First-principles data

zinc-blende InSb (F-43m), neutral O interstitial, 32-atom cell / DFT-LDA / maximum host-atom displacement Δr_max: 0.468 angstrom
GeSiO4 (Pc, No. 7), neutral H in an interstitial position (H_i), 24-atom cell / GGA-PBEsol / maximum host-atom displacement Δr_max: 0.554 angstrom
GaAl5P6 (Pm), neutral Al interstitial, 24-atom cell / GGA-PBEsol / maximum host-atom displacement Δr_max: 0.185 angstrom
GeC3Si6 (Cm, No. 8), neutral Si vacancy (V_Si) (site 5 of 6), 30-atom cell / GGA-PBEsol / maximum host-atom displacement Δr_max: 0.557 angstrom
CuAu-type NaBi, neutral Bi self-interstitial (Bi_i), 32-atom cell / GGA-PBEsol / maximum host-atom displacement Δr_max: 1.088 angstrom
AgCd2CCl (Pm, No. 6), neutral Cl self-interstitial (Cl_i), 30-atom cell / GGA-PBE / maximum host-atom displacement Δr_max: 0.853 angstrom
TiSnSe4 (P3m1), neutral Ti interstitial, 24-atom cell / rVV10 / maximum host-atom displacement Δr_max: 0.210 angstrom
Mg2Sc (P63/mmc, No. 194), neutral Ar in an interstitial position (Ar_i), 24-atom cell / r²SCAN / maximum host-atom displacement Δr_max: 0.365 angstrom